First-principles data

Q: What does DFT-r2SCAN give for trigonal AlInYN3 [P3m1]?
A: The me* is 0.47 m₀.